Computed values

* MgNiP (P4/nmm), Ca substituting for Mg, 1 in 16: PET-MAD-S 1.6 (machine-learned potential) substitution energy -0.65 eV
* kawazulite (Bi2Te2Se), I at the Se position (ISe), 1 out of 7: HSE06+D3(BJ) (remark: doubtful: it includes the strain energy of another functional's geometry) substitution energy 0.53 eV
* Sr2FeAlO6 (P4/mmm), Ge substituting for Al, 1 in 4: HSE06 (remark: doubtful: it includes the strain energy of another functional's geometry) substitution energy 1.49 eV
* CoCuAl (F-43m), Pt at the Cu position (PtCu), 1 out of 8: r2SCAN (remark: doubtful) substitution energy -4.40 eV
* 4H-zinc monosulfide (P6_3mc), Ca at the Zn position (CaZn) (site 2 of 2), 1 out of 16: OFR2 (remark: doubtful: it includes the strain energy of another functional's geometry) substitution energy -1.41 eV
* Ta2Pt9Al (P4/mmm), Nb at the Ta position (NbTa), 1 out of 4: AM05 (remark: doubtful: it includes the strain energy of another functional's geometry) substitution energy 0.18 eV
* MgRh4Zn2In (P4/mmm), Au at the Mg position (AuMg), 1 out of 4: PBEsol substitution energy 1.38 eV
* ordered In0.25Al0.75P0.5Sb0.5 (Cmm2), Ge at the Sb position (GeSb), 1 out of 8: r2SCAN substitution energy 0.87 eV
* Zn7Se2Te5 (Cm), Cl at the Te position (ClTe) (site 5 of 5), 1 out of 15: LDA (remark: doubtful: it includes the strain energy of another functional's geometry) substitution energy 0.54 eV
* CaAuGa6 (P4/mmm), Cd substituting for Au, 1 in 4: r2SCAN substitution energy 1.35 eV
* ordered Cd0.4Zn0.6O (Imm2), La at the Cd position (LaCd), 1 out of 6: LDA (remark: doubtful: it includes the strain energy of another functional's geometry) substitution energy -4.74 eV
* Co2PtTe4 (I4_1/amd), P at the Te position (PTe), 1 out of 16: BEEF-vdW (remark: doubtful: it includes the strain energy of another functional's geometry) substitution energy 0.32 eV
* LaCo2 (P6/mmm), Lu at the La position (LuLa), 1 out of 8: PET-OMat-S (machine-learned potential) substitution energy -0.22 eV
* K2NiF4-type SRO214, Sc at the Ru position (ScRu), 1 out of 5: MACE-MPA-0 (machine-learned potential) substitution energy -6.77 eV
* RuAl2 (I4/mmm), Ag substituting for Al, 1 in 18: LDA (remark: doubtful: it includes the strain energy of another functional's geometry) substitution energy 1.81 eV
* Cr3Si-type Mo3Sn, Bi at the Sn position (BiSn), 1 out of 8: LDA (remark: doubtful: it includes the strain energy of another functional's geometry) substitution energy 1.76 eV